Formula; Symmetry; Case; Method; Result
orthorhombic CaMgS2; Cmcm; -; HSE06; calculated smallest direct gap 4.066 eV
Cs2MgPbTe4; I-42m; -; DD-r2SCANH; calculated band gap 1.35 eV
PtAl7; C2/m; -; PET-OMat-S (machine-learned potential); energy of formation -0.23 eV per atom
TiMo3CN3; Pm-3m; -; HSEsol; volume 9.6 Å³ per atom
Be2ZnHgS4; P-42m; +0.5% biaxial strain in the (001) plane; LDA; "energy relative to the unstrained cell 0.236 meV/atom; mean in-plane stress, positive in tension 0.532 GPa"
triclinic C2N2Se2Sn; P-1; -; rVV10; bulk modulus 18 GPa
La2NiZnC; P4/mmm; -; r2SCAN; "lattice constant a 5.395 Å; lattice constant c 3.630 Å; density 6.506 g/cm³; mean distance to the nearest neighbour 2.455 Å"
triclinic Al2CdSe6Zn2; P1; -; SevenNet-0 (machine-learned potential); energy of formation -0.76 eV per atom